{"formula": "Fe2PtPd", "sg": "Pmmm", "case": "(110) surface, d_slab = 6.5 Å", "xc": "PBE", "remark": "doubtful: it includes the strain energy of another functional's geometry", "γ_surf [J m⁻²]": 1.7}
{"formula": "MnP-type NiGe", "case": "(100) surface, d_slab = 10.8 Å", "xc": "PBE", "γ_surf [J m⁻²]": 1.7}
{"formula": "HfSiO4", "sg": "Cmmm", "case": "(010) surface, d_slab = 13.0 Å", "xc": "revPBE", "remark": "doubtful: it includes the strain energy of another functional's geometry", "γ_surf [J m⁻²]": 0.9}
{"formula": "1T-TiSe2", "sg": "P-3m1", "xc": "rev-vdW-DF2", "ΔHf [eV/atom]": -1.2}
{"formula": "BaPtSb", "sg": "P-6m2", "case": "neutral Sb vacancy, calculated in a cell of 24 atoms", "xc": "PBE", "average DOS within approximately ±0.4 eV of the Fermi level [states/eV per atom]": 0.549}
{"formula": "VSnSe4", "sg": "C2/m", "xc": "PBE+D3(BJ)", "average volume per atom [A^3/atom]": 22}
{"formula": "BaSrTi2O6", "sg": "Fm-3m", "xc": "PBE+U", "calculated band-gap energy [eV]": 2.1, "observed": "Ba0.5Sr0.5TiO3 (alloy, Pm-3m): optical gap 3.05 eV (film, spin-coated at 5500 rpm on Si, annealed at 850 C, Tauc plot from reflectance)"}
{"formula": "Ga2AlPSb2", "sg": "P3m1", "case": "neutral Sb vacancy (next to 3 Al and 1 Ga), 24-atom cell, from the pure elements", "xc": "r2SCAN", "E_f [eV]": 3.2}
{"formula": "SnSi2S5O", "sg": "P1", "xc": "PBE+D3", "remark": "doubtful", "CBM effective mass [mₑ]": 1.61}
{"formula": "GaAl5As6", "sg": "P3m1", "case": "neutral As vacancy (site 6 of 6), calculated in a cell of 36 atoms", "xc": "PBEsol", "average nearest-neighbor outward relaxation at the defect site [Å]": -0.329, "displacement d_max of the most displaced host atom [Å]": 0.566}
{"formula": "PbCdI4", "sg": "P2/m", "xc": "LDA (VWN)", "remark": "doubtful", "hole eff. mass (directional harmonic avg.) [mₑ]": 1.062}
{"formula": "RuCuAl4", "sg": "P4/mmm", "case": "Zn incorporated on the Al sublattice, with 3.12% zinc", "xc": "optB88-vdW", "average DOS within approximately ±0.4 eV of the Fermi level [states/eV per atom]": 0.369}
{"formula": "Pd2GeSi", "sg": "P21/m", "case": "(010) surface, d_slab = 3.5 Å", "xc": "PET-OMAD-S (machine-learned potential)", "γ_surf [J m⁻²]": 1.2}
{"formula": "In3GaTe4", "sg": "P3m1", "case": "neutral In vacancy (site 1 of 3), 32-atom simulation cell, with respect to the elemental phases", "xc": "PBE+D3(BJ)", "E_f [eV]": 2.0}
{"formula": "rock-salt SrS", "xc": "PET-OMAD-S+D3(BJ) (machine-learned potential)", "bulk elastic modulus [GPa]": 57, "observed": "bulk modulus 58 GPa"}
{"formula": "RuIr", "sg": "P-6m2", "xc": "PBE", "average DOS within approximately ±0.2 eV of the Fermi level [states/eV per atom]": 0.910, "average Fermi velocity [10⁵ m/s]": 5.352}
{"formula": "ZrTi", "sg": "P-3m1", "xc": "PBE", "remark": "doubtful: it includes the strain energy of another functional's geometry", "ΔHf [eV/atom]": 0.1}
{"formula": "Ge2Si3C3Sn2", "sg": "P3m1", "case": "neutral Si antisite on the Ge site (3-fold site), calculated in a cell of 30 atoms", "xc": "PBE", "average DOS within approximately ±0.4 eV of the Fermi level [states/eV per atom]": 0.069}
{"formula": "HfTe2", "sg": "P-3m1", "xc": "PBE+D3(BJ)", "average DOS within approximately ±0.4 eV of the Fermi level [states/eV per atom]": 0.289}
{"formula": "LaRh3B2", "sg": "P6/mmm", "case": "neutral B vacancy, 36-atom cell, from the pure elements", "xc": "r2SCAN", "E_f [eV]": 0.7}
{"formula": "TiTa2N3", "sg": "I4/mmm", "xc": "vdW-DF-cx", "remark": "doubtful: it includes the strain energy of another functional's geometry", "ΔHf [eV/atom]": -1.6}
{"formula": "Ga2AlN2As", "sg": "P3m1", "case": "O incorporated on the N sublattice (next to 1 Al and 3 Ga), with 25% oxygen", "xc": "PBE+SOC", "average DOS within approximately ±0.4 eV of the Fermi level [states/eV per atom]": 0.168}
{"formula": "Al3GaN4", "sg": "P63mc", "xc": "PBE", "average volume per atom [A^3/atom]": 11}
{"formula": "BiSb", "sg": "R3m", "case": "(11-20) surface, d_slab = 6.7 Å", "xc": "HSEsol", "remark": "doubtful: the step to a band edge, which was taken from another method's bands, may not hold here", "ionization potential (IP) [eV]": 4.8}